hydroxylated (101) face of α-cristobalite (SiO2) bearing 4.9 Q³ silanols per nm², etch step (*O)2SiF2 + CH3F(g) → (*O)SiF3 + *OCH3 (CH3F breaking the Si-O back bond; once the site has reacted with 1 HF), 1.63 nm² surface cell by transition-state theory on rev-vdW-DF2//r2SCAN+rVV10 (remark: r2SCAN+rVV10 missed its lab check on barriers) → log₁₀[r(1 Torr, 25 °C)/s⁻¹] for reaction from the gas phase (r per free site) -32.7, log₁₀[r(1 Torr, 250 °C)/s⁻¹] for reaction from the gas phase (r per free site) -17.9, log₁₀[r(1 Torr, 600 °C)/s⁻¹] for reaction from the gas phase (r per free site) -9.7, log10 of the forward rate constant (s⁻¹) at 25 °C, starting from the adsorbed reactant -29.3, log10 of the forward rate constant (s⁻¹) at 250 °C, starting from the adsorbed reactant -11.9, log10 of the forward rate constant (s⁻¹) at 600 °C, starting from the adsorbed reactant -2.5
otherwise H-covered Si(111), reaction Si2H6(g) → Si2H5* + H* (dissociative adsorption) at two neighbouring top atoms (bare Si and bare Si), 1.15 nm² cell by transition-state theory on r2SCAN+rVV10 (remark: this method missed its lab check on barriers; the saddle may be that of another motion) → log10 of the gas-surface reaction rate in s⁻¹ per free site at a reactant gas pressure of 1 Torr and 400 °C 3.0, log10 of the gas-surface reaction rate in s⁻¹ per free site at a reactant gas pressure of 1 Torr and 600 °C 2.8, log10 of the gas-surface reaction rate in s⁻¹ per free site at a reactant gas pressure of 1 Torr and 800 °C 2.7, log10 of the gas-surface reaction rate in s⁻¹ per free site at a reactant gas pressure of 1 Torr and 1000 °C 2.6, base-10 logarithm of the rate constant (s⁻¹) at 400 °C, with the adsorbed state as the initial state 11.5, base-10 logarithm of the rate constant (s⁻¹) at 600 °C, with the adsorbed state as the initial state 11.6
Si0.5Ge0.5(100)(2×1) with two F per dimer (one on each atom), etch step (*Ge)(*Si)SiF2 + HF(g) → (*Ge)SiF3 + *SiH (HF breaking the Si-Si back bond; once the site has reacted with 1 F2), at the Si that starts bonded to F at 1.59, F at 1.59, Si at 2.34 and Ge at 2.38 Å, whose 2.34 Å bond breaks, 1.22 nm² cell by transition-state theory on HSE06-D3(BJ)//r2SCAN+rVV10 (remark: r2SCAN+rVV10 missed its lab check on barriers; one random arrangement of the alloy) → log₁₀[r(1 Torr, 25 °C)/s⁻¹] for reaction from the gas phase (r per free site) -16.9, log₁₀[r(1 Torr, 250 °C)/s⁻¹] for reaction from the gas phase (r per free site) -8.7, log₁₀[r(1 Torr, 600 °C)/s⁻¹] for reaction from the gas phase (r per free site) -4.2, log10 of the forward rate constant (s⁻¹) at 25 °C, starting from the adsorbed reactant -12.8, log10 of the forward rate constant (s⁻¹) at 250 °C, starting from the adsorbed reactant -2.1, log10 of the forward rate constant (s⁻¹) at 600 °C, starting from the adsorbed reactant 3.6